According to r2SCAN on HSE06 geometries, the P$_\text{Si}$–H$_\text{i}$ complex in 4H-SiC (P6$_3$mc) (4H polytype, charge +1, spin 1/2, on the hexagonal site of Si, about C3v symmetry, nucleus: C with 1 P at 1.77 Å and 3 Si at 1.92 to 1.93 Å, 1.77 Å from the atom with the most spin, mean of 3 alike) (remark: this charge is never the stable one) has a net spin on the atom (in its Voronoi cell) of 0.043 electrons.
According to PBEsol on HSE06 geometries, the Ga$_\text{Si}$–In$_\text{Si}$ complex in diamond cubic Si (Fd$\bar{3}$m) (charge -1, spin 1/2, about C3v symmetry, nucleus: Si with 4 Si at 2.35 to 2.36 Å, 3.65 Å from the atom with the most spin, mean of 3 alike) has a net spin on the atom (in its Voronoi cell) of 0.032 electrons.
At the PBEsol on HSE06 geometries level, Pt$_\text{i}$ in β-Si$_3$N$_4$ (charge +1, spin 1/2, about Ci symmetry, nucleus: Pt with 6 N at 2.40 to 2.67 Å, part of the defect and with the most spin) shows a net spin on the atom (in its Voronoi cell) of 0.625 electrons.
According to r2SCAN on HSE06 geometries, W$_\text{i}$ in monoclinic HfO$_2$ (P2$_1$/c) (charge -3, spin 1/2, about C1 symmetry, nucleus: Hf with 7 O at 2.05 to 2.24 Å, 4.4 Å from the atom with the most spin) (remark: this charge is never the stable one) has a net spin on the atom (in its Voronoi cell) of 0.009 electrons.
According to r2SCAN on HSE06 geometries, O$_\text{i}$ in alpha-quartz SiO$_2$ (charge -1, spin 1/2, about C1 symmetry, nucleus: O with 2 Si at 1.69 to 1.80 Å, part of the defect, 1.98 Å from the atom with the most spin) has a net spin on the atom (in its Voronoi cell) of 0.464 electrons.